At the HSE06 on r2SCAN+rVV10 geometries level, a free-standing (101) film of 6 cation layers cut from polar orthorhombic (Pca21) HfO2 (polar axis c, with 3 H2O taken up on each face and 1 × (H⁺ taken off on the positive face and H⁺ added on the negative face) per 36 Å² cell) (remark: not checked against measurements; sensitive to the arrangement of H; the k-mesh can miss a band edge) shows an ionisation energy (polarization's positive face) of 6.17 eV, an ionisation energy (polarization's negative face) of 6.30 eV, an electron affinity (polarization's positive face) of 0.94 eV, an electron affinity (polarization's negative face) of 1.06 eV and a computed band gap (counting any surface states) of 5.24 eV.